DFT results

tetragonal Cd$_3$CaGe$_4$P$_8$ (space group P-4, tetragonal) by r²SCAN -> energy of formation -0.2 eV per atom
cubic NbCsN$_2$ (space group Fd-3m, cubic) by HSE06 -> energy of formation -0.8 eV per atom
SrGa2SbH2 (space group P1), no spin by r²SCAN -> energy of formation -0.4 eV per atom
Li2PtSe3 (space group C2/m) by r2SCAN+rVV10 -> energy of formation -0.8 eV per atom